Calculated properties

* reaction Mo((CH3)3CN)2Cl2* + Al(CH3)3* → Mo((CH3)3CN)2Cl* + Al(CH3)3Cl* on Mo(110): optB88-vdW//rev-vdW-DF2 (remark: the same calculation in rev-vdW-DF2 missed its lab check; only an estimate, as no saddle converged) activation energy relative to the separately adsorbed reactants 0.97 eV
* the reaction Ru(acac)2(CO)2* + H* → Ru(acac)(CO)2* + Hacac* on Ru(0001), Hacac: acetylacetone (enol), acac: acetylacetonate: optB88-vdW//rev-vdW-DF2 (remark: the same calculation in rev-vdW-DF2 missed its lab check; a lower path, on which other bonds change too, may exist; only an estimate, as no saddle converged) activation energy relative to the separately adsorbed reactants 1.07 eV